DFT results

compound  symmetry  system  functional  remark  result
tetragonal AgCuNi2Ti8  I4/mmm  -  optPBE-vdW  -  calculated VBM–CBM gap 0.00 eV
tetragonal Pd9TiTe2  P4/mmm  neutral V_Te, 24-atom cell  DFT (r2SCAN)  -  D(E) averaged from about 0.4 eV below to about 0.4 eV above EF 0.775 states/eV per atom
CsAgC2  P42/mmc  neutral H interstitial, 32-atom cell  hybrid DFT (HSE06)  -  calculated largest eigenvalue gap in the neighborhood of the Fermi level 2.318 eV; calculated HOMO-LUMO gap 1.178 eV; total magnetic moment per cell 1 μ_B; largest on-site spin moment 0.224 μ_B
monoclinic TlBeBr3  C2/m  (001) face, 21.7 Å film  DFT (PBEsol)  -  electron affinity χ 3.08 eV
hexagonal RuNbGe  P-6m2  (11-20) face, 10.6 Å film  HSE12  doubtful: it includes the strain energy of another functional's geometry  surface energy γ 2.65 J/m²
α-Ta2C  -  Pb_Ta, 1 in 18  DFT-LDA  -  D(E) averaged from about 0.4 eV below to about 0.4 eV above EF 0.310 states/eV per atom
cubic CuNiScMg  F-43m  Hf_Sc, 1 in 8  DFT (r2SCAN)  -  D(E) averaged from about 0.4 eV below to about 0.4 eV above EF 0.625 states/eV per atom
tetragonal ordered W0.75Mo0.25Si2  P4/mmm  neutral V_W (site 1 of 2), 48-atom cell  BEEF-vdW  -  D(E) averaged from about 0.4 eV below to about 0.4 eV above EF 0.170 states/eV per atom
CuSiO3  Pmma  Mg substituting for Si, 1 in 8  rVV10  not the ground state  energy of substitution 2.47 eV
rhombohedral AlCuRu4Mo2  R-3m  neutral Mo_Ru (8-fold site), 32-atom cell  r2SCAN+SOC  -  D(E) averaged from about 0.4 eV below to about 0.4 eV above EF 0.407 states/eV per atom
triclinic Al3Ga3InSb7  P1  -  DFT (r2SCAN)  -  calculated largest eigenvalue gap in the neighborhood of the Fermi level 0.884 eV; calculated HOMO-LUMO gap 0.884 eV
tetragonal HfRb4Te4  I-42m  -  PET-MAD-S 1.6 (machine-learned potential)  -  B0 14 GPa
monoclinic Ta2HfTe6  C2/m  -  rVV10  without LO-TO splitting  highest phonon wavenumber at q = 0 (without LO–TO splitting) 194 1/cm
monoclinic In3GaN3As  Pm  -  r2SCAN+rVV10  -  average volume per atom 16.9 Å^3/atom
tetragonal NiIr4La2Ge3  P-4m2  Pt_Ir (site 2 of 3), 1 in 12  DFT (PBEsol)  -  D(E) averaged from about 0.4 eV below to about 0.4 eV above EF 0.658 states/eV per atom
tetragonal Al3GaCu4Y2  P-4m2  Ge_Ga, 1 in 4  DFT-LDA  doubtful: it includes the strain energy of another functional's geometry  energy of substitution -0.07 eV
orthorhombic Zn5MnZrHf5  Imm2  -  DFT (r2SCAN)  -  D(E) averaged from about 0.4 eV below to about 0.4 eV above EF 0.444 states/eV per atom; mixing enthalpy with respect to Immm Zr6MnZn5 and Immm Hf6MnZn5 2.684 meV atom⁻¹
Zn6Pt3Sr2  -  (10-10)-oriented film, about 13 Å thick (on the ordered crystal's own axes)  DFT-LDA  -  D(E) averaged from about 0.2 eV below to about 0.2 eV above EF 0.414 states/eV per atom
monoclinic Zn2Ca3Si4  C2/m  (010) face, 4.1 Å film  DFT (r2SCAN)  -  workfunction 3.70 eV
tetragonal Ca2NaNSe  P4/mmm  -  r2SCAN+D4  -  calculated VBM–CBM gap 0.80 eV
Bi2MgTe4  -  Pb_Bi in a sheet, 1 in 8  PBEsol+D3  doubtful  workfunction 5.26 eV
K2FeC4O4  Fddd  Rh substituting for Fe, 1 in 4  DFT (PBEsol)  -  energy of substitution 3.04 eV
triclinic AgNaCl6  P-1  S_Cl (3-fold site), 1 in 24  r2SCAN+D3(BJ)  doubtful: the result may have an error that comes from the set-up or the analysis  calculated largest eigenvalue gap in the neighborhood of the Fermi level 0.683 eV
monoclinic V2ZrHfS8  C2/m  isolated sheet, 1 layer  HSE06+D3(BJ)  doubtful  electron affinity χ 5.99 eV